Calculated properties

At the rev-vdW-DF2 level, solid Er(C5H4SiMe3)3 (C5H4SiMe3 has SMILES C[Si](C)(C)c1cc[cH-]c1) (molecular crystal, space group Pbca, 8 formula units per primitive cell, an ordered model of a disordered crystal) shows an Er-C bond length (avg.) of 2.666 Å, a shortest intermolecular carbon–hydrogen contact distance of 2.69 Å, a shortest intermolecular hydrogen–hydrogen contact distance of 2.18 Å and a shortest intermolecular carbon–carbon contact distance of 3.47 Å.